Calculations on a Ga atom (bonded to 4 O; 3.84 Å from the defect) at interstitial H (charge +1; as a hydroxyl; nearest metals Zn at 2.3 Å, Ga at 2.4 Å, Zn at 2.8 Å, Ga at 3.0 Å and Ga at 3.1 Å) in amorphous ternary oxide containing gallium and zinc in a mole ratio of 2 to 1 with HSE06 on r2SCAN geometries (remark: such values missed their lab check; a learned potential made the glass) yield a quadrupole coupling C_Q of ⁷¹Ga of -9.3 MHz.
Calculations on a Ga atom (bonded to 5 O; 3.30 Å from the defect) at an O vacancy (charge +2; the missing O was bonded to 2 In and 1 Ga; nearest metals Ga at 2.0 Å, In at 2.1 Å, In at 2.5 Å, In at 3.0 Å and In at 3.2 Å) in amorphous In-Ga oxide (In:Ga = 1:2) with r²SCAN (remark: such values missed their lab check; a learned potential made the glass) yield a quadrupole coupling C_Q of ⁷¹Ga of 16.0 MHz and a field-gradient asymmetry η of 0.54.